Formula, Space group, Case, Theory, Remark, Result
amorphous oxide with a metal composition of In:Ga:Zn = 1:1:2, -, "O atom (bonded to 1 Ga and 3 Zn; 2.50 Å from the defect) at an O vacancy with one H 2.2 Å away (charge -1; as H on metal; the missing O was bonded to 2 Ga and 1 Zn; the metals nearest to the vacant site are Ga at 1.6 Å, Zn at 1.7 Å, Ga at 2.7 Å, Zn at 3.1 Å and Zn at 3.2 Å)", r2SCAN meta-GGA, "such values missed their lab check; a learned potential made the glass; metals trap two of the electrons, and in HSE06 such forms are almost never as stable as charge +1; includes a lasting rearrangement of the glass", ¹⁷O C_Q -2.03 MHz; electric-field-gradient (EFG) asymmetry η 0.34
bare amorphous InGaZnO₄ substrate, -, "surface O atom (bonded to Ga and In, and to In of the adsorbate; 0.1 Å below the adsorbate-free surface's top heavy atom) beside adsorbed InCp (with a ligand detached from its metal), adsorbed at an areal density of 0.86/nm²", r²SCAN+rVV10, "one small patch, and a learned potential made the glass; partly dissociated, with a bond stretched by over 18%", length of the O–Ga bond 1.84 Å; length of the O–In bond 2.07 Å; bond length between surface O and adsorbate In 2.21 Å
ZrN, "Fm3̄m, no. 225", "Br bound to the N vacancy, Br with 6 Zr and 12 N neighbors, including N vacancy formation, chemical potentials from gaseous Br₂ for Br and the pure element for N", PBEsol on rescaled r²SCAN geometries, not checked against measurements, energy of solution ΔE_sol (ZPE not included) 6.11 eV; solution energy including r2SCAN zero-point energy 6.15 eV
layered-hexagonal AlN (constrained flat) with O at a 6.25% anion-site fraction and cation vacancies at a 2.08% cation-site fraction for charge balance, -, "clamped to the wurtzite phase's (0001) plane at -3% biaxial strain, Al47N45O3 cell", HSE06 on r²SCAN+rVV10 geometries, not checked against measurements, "E_VBM − E_VBM(wurtzite film), aligned at the anions 0.55 eV; lowest unoccupied level with respect to that of the wurtzite film, using the anions for alignment 0.63 eV"
added oxygen atom in amorphous Ru₅₀Zr₅₀, -, "mean of cells, lowest-energy site at occupancy 0.5, equilibrated with ideal spin-triplet O₂ gas", PBEsol on rescaled r²SCAN geometries, "not checked against measurements; a most stable site has a host atom moved to another place, and a lower one may have been missed; a learned potential made the glass", decimal logarithm of the gas-phase pressure in bar at 25 °C -152.4; decimal logarithm of the gas-phase pressure in bar at 100 °C -120.0; decimal logarithm of the gas-phase pressure in bar at 400 °C -62.5
"slab model of the orthorhombic Pca21 ZrO₂ (001) surface (free-standing, 6 cation layers)", -, "polar axis c, with 1 × (O²⁻ added on the positive face and O²⁻ taken off on the negative face) per 27 Å² cell, faces named by its polarization as cut", HSE06 on r²SCAN+rVV10 geometries, "not checked against measurements; the film left that phase as it relaxed, and what it became depends on the search; rough, as the bare film leaves this phase", (E − E_bare)/N for N charge pairs placed on the film's surfaces 0.000 eV
bare AlN(101̄0), -, "neutral Sb atom on N's site, slab model with a 1.23 nm² lateral cell", HSE06-D3(BJ)//r²SCAN+rVV10, r2SCAN+rVV10 missed its lab check; includes a rearrangement of the surface, "segregation energy from the 6th layer to the outermost layer, negative when segregation is favoured -6.52 eV; E_seg(6→2), negative = favourable -4.30 eV; subsurface segregation energy from layer 6 to layer 3, negative if favored -0.78 eV; ΔE(6→4), negative when favorable -0.27 eV"
Ga-Zn-O in the amorphous phase (Ga:Zn at. ratio 1:1), -, "O atom (bonded to 1 Ga and 3 Zn; to 1 Ga and 2 Zn without the defect; 3.83 Å from the defect) at an O vacancy holding one H (charge +1; as H on metal; the missing O was bonded to 2 Ga and 1 Zn; nearest metals Ga at 1.8 Å, Ga at 2.7 Å, Zn at 3.0 Å, Zn at 3.5 Å and Ga at 3.6 Å)", r2SCAN meta-GGA, such values missed their lab check; a learned potential made the glass, ¹⁷O C_Q 3.26 MHz; electric-field-gradient (EFG) asymmetry η 0.24
OH-terminated α-cristobalite SiO₂(101) with 4.9 OH nm⁻² as single silanols, -, "reaction O-Zr(NEtMe)3* + NH2 → O-Zr(NEtMe)2(NMeCHMe)* + NH3 (hydrogen abstraction by a radical; following O-H* + Zr(NEtMe)4 → O-Zr(NEtMe)3* + HNEtMe; the grafted Zr is bonded to one O and one OH of the surface), simulation box cross-sectional area: 1.63 nm2", HSE06-D3(BJ)//r²SCAN+rVV10, -, "computed band gap of the thin slab before the reaction step (surface states included) 4.36 eV; vacuum-aligned highest occupied eigenvalue of the initial slab -5.38 eV; slab ε_LUMO referenced to the vacuum level (before reaction) -1.03 eV; computed final-state band gap Eg of the thin slab (with surface states, without any gas-phase product) 2.41 eV; highest occupied level of the slab relative to the vacuum level after the reaction and removal of any gaseous product -3.62 eV; E_LUMO of the reacted slab vs. vacuum (any gas-phase product removed) -1.22 eV"
cubic BAs, -, "Sb_{B} center, spin-polarized, total moment 0 μB at charge state +2 and 1 μB at charge state +1", HISS, "such barriers missed their lab check, and real ones can be far lower", Marcus barrier for conduction-band electron capture by the +2 charge state 1.44 eV
Ge(111) surface with each topmost Ge atom bonded to one H atom, -, "etch step (*Ge)GeH2(OH) + HCl(g) → *GeH + GeH2Cl(OH)(g) (HCl breaking the last Ge-Ge back bond), simulation box with 1.25 nm² in-plane area", HSE06-D3(BJ)//r²SCAN+rVV10, "its k-points omit Γ, so the gap may be too wide", "E_LUMO − E_vac of the slab (after the step, any gaseous product desorbed) -3.05 eV"
rutile SnO₂, "P4₂/mnm, no. 136", "In_{Sn}–N_{O} pair, charge +4, C1 symmetry, local vibrational mode: the 2nd highest of 4, mainly a stretch of O-N", r2SCAN meta-GGA, -, fraction of the mode's kinetic energy localized on the defect's N atom 0.65; squared amplitude of the normalised mass-weighted eigenvector on one O atom at a distance of 1.28 Å from the defect N 0.28; squared amplitude of the normalised mass-weighted eigenvector on one O atom at a distance of 1.26 Å from the defect N 0.06; vibration angle of the defect's N atom with respect to the c-axis 38 degrees
solid SnF₄, I4/mmm, etch reaction SnF4(s) + 3 CH3OH(g) → SnF(OCH3)3(g) + 3 HF(g), HSE06-D3(BJ)//r²SCAN+rVV10, only r2SCAN+rVV10 has a lab check's verdict, overall energy of reaction per atom etched 2.50 eV
gaseous BMe(NH2), -, name: amido(methyl)boron, binary-encounter-Bethe (BEB) theory on Hartree-Fock orbitals with an ωB97M-V threshold, this method missed its lab check, peak electron-impact TICS 7.63 Å²
"H-containing amorphous SiOCN (11 at.% H, simulated as Si₄₀O₄₀N₁₈C₁₀H₁₄)", -, "reaction Si-C + H2S → Si-SH + H-C of one molecule with one Si-C bond, mean value for 3 representative bonds", PBE0-D3(BJ) on r²SCAN+rVV10 geometries, "barely checked against measurements; the glass is a bond-switching model; probably about 0.2 eV too low, to judge by coupled cluster on molecules; many such bonds gave no path", ETS (vs. free gas + empty glass) 2.40 eV; barrier to reaction from the molecule's energetically most favourable state beside the bond 2.66 eV
In-Zn-O in the amorphous phase (In:Zn at. ratio 1:2), -, "O atom (bonded to 1 In and 3 Zn; to 4 Zn without the defect; 2.26 Å from the defect) at an O vacancy (charge +2; the missing O was bonded to 2 In and 1 Zn; nearest metals In at 2.1 Å, Zn at 2.2 Å, In at 2.3 Å, Zn at 2.6 Å and Zn at 3.2 Å)", r2SCAN meta-GGA, "not checked against measurements; a learned potential made the glass; without the cell's charged background, about 0.2 eV higher per unit of positive charge; with the core hole its sign may differ", initial-state O 1s core-level shift (CLS) from the mean O binding energy in the defect-free film 0.22 eV; defect-induced initial-state shift in the O 1s binding energy of the same atom 0.12 eV